Eu3Pb7 (Cmmm, no. 65) was studied in DFT (r2SCAN), where its maximum atomic magnetic moment μ_max equals 6.89 μ_B, its magnetic polarization J equals 0.00 T, its absolute spin polarisation at the Fermi level equals 0.00 % and its ferromagnetic stabilization energy relative to the lowest competing magnetic order equals -23 meV per magnetic atom.

hexagonal FeInO3 (P6_3/mmc, no. 194) was studied in DFT (r2SCAN), where its maximum atomic magnetic moment μ_max equals 3.68 μ_B, its magnetic polarization J equals 0.00 T and its ferromagnetic stabilization energy relative to the lowest competing magnetic order equals -272 meV per magnetic atom.